Task: estimate the r2SCAN with spin-orbit coupling in second variation result for AcMnGe (space group I4_1md).
Answer: r2SCAN orbital moment on the atom with the largest magnetic moment -0.009 μB

Task: estimate the r2SCAN+rVV10 result for MgVI4 (space group R-3m).
Answer: formation energy -1.03 eV per atom

Q: What does r2SCAN give for Cr3B (space group Pm-3n)?
A: The modulus of rigidity is 175 GPa and the modulus of elasticity is 440 GPa.

Q: What does r2SCAN+rVV10 give for Mn5Fe2S8 (space group Pm)?
A: The splitting between majority- and minority-spin CBMs is 0.72 eV.

Q: What does r2SCAN give for MoBO3 (space group R-3c)?
A: The magnetic moment per atom is 0.00 μ_B/atom.

Q: What does r2SCAN+rVV10 give for Ta4VC5 (space group C2/m)?
A: The calculated E_gap is 0.00 eV.

Task: estimate the r2SCAN result for CsNa2BO3 (space group Pmmn).
Answer: incompressibility 54 GPa

In experiments on GeAsSe (Pnna), the density is 5.03 g/cm³ (X-ray density, X-ray diffraction).
Q: What does HSEsol give for GeAsSe (space group Pnna)?
A: The calculated smallest direct gap is 2.52 eV, the density ρ is 4.86 g cm⁻³ and the decomposition energy (negative if stable) is -23 meV/atom.

Task: estimate the r2SCAN+rVV10 result for NaCrBr3 (space group R3c).
Answer: maximum magnetic moment on an individual atom 3.63 μB, magnetisation μ_0M 0.36 T, absolute value of the spin polarization at E_F 100 % and magnetic energy difference ΔE = E_other − E_FM (lowest-energy other order) 18.1 meV per magnetic atom

Task: estimate the r2SCAN result for Ti4MnAl8 (space group Cmmm).
Answer: magnetic moment per atom 0.15 μ_B/atom

Q: What does r2SCAN give for Mg2Al2Si2O9 (space group P-3c1)?
A: The calculated smallest direct gap is 6.53 eV.

Q: What does HSE06 give for Rb3SbSe4 (space group I-43m)?
A: The calculated smallest direct gap is 2.57 eV.